Computed values

At the CHGNet 0.3.0 (machine-learned potential) level, WSiO₄ (Pmm2) (Pmm2 ordered phase, 40% dissimilar pairs) (remark: doubtful) shows an average volume per atom of 10 Å^3/atom. According to DFT-PBEsol, Al6N3As2P (Cm) has an average volume per atom of 15 Å^3/atom. At the DFT-PBEsol level, Ta₅Fe₄Co (P4/mmm) shows a mean density of states in a window of roughly ±0.2 eV centred on EF of 0.832 states/eV per atom, a spin polarization near EF of 47.52 % and a maximum local spin moment of 1.165 Bohr magnetons. At the DFT-r2SCAN level, ErCoC (P4₂/mmc) (-0.8% axial strain in the [100] direction) (remark: doubtful) shows an average volume per atom of 15 Å^3/atom.